[WC] Ga4AlP4Sb [Imm2] (remark: doubtful: it includes the strain energy of another functional's geometry): formation energy = -0.33 eV/atom
[MACE-MPA-0 (machine-learned potential)] Hf3Zr [Pm-3m]: formation energy = 0.06 eV/atom
[DFT (PBEsol)] ordered Sn0.5Si2.5Pb [Cm]: formation energy = 0.27 eV/atom
[optB86b-vdW] Pb7Si3 [R3m]: formation energy = 0.47 eV/atom
[DFT (PBEsol)] Ga4PAs2Sb [Pmm2]: formation energy = -0.26 eV/atom
[TPSS] GeHfO3 [P21/m]: formation energy = -2.61 eV/atom
[r2SCAN+D3(BJ)] Zn3Ga3Si2TaO14 [P321]: formation energy = -2.29 eV/atom
[DFT (PBEsol)] Si9C [R3m]: formation energy = 0.19 eV/atom
[r2SCAN+rVV10] ordered Ti0.75Zr0.25 [Cmmm] (remark: doubtful: it includes the strain energy of another functional's geometry): formation energy = 0.12 eV/atom
[WC] Nb4GePN2 [P-6m2]: formation energy = -0.94 eV/atom
[SCAN+rVV10] Ba3PtAu2As3 [R32]: formation energy = -1.17 eV/atom
[r2SCAN meta-GGA] MgCd4S2Se3 [R3m]: formation energy = -0.93 eV/atom
[HSE06 hybrid DFT] MoPtNi2 [Pmm2] (remark: doubtful: it includes the strain energy of another functional's geometry): formation energy = -0.05 eV/atom
[optPBE-vdW] RbMg4PAs2 [P4/mmm]: formation energy = -0.73 eV/atom
[DFT-LDA] Y2AsO2 [I4/mmm]: formation energy = -2.98 eV/atom
[rVV10] TiSn3S4Se4 [P3m1]: formation energy = -0.56 eV/atom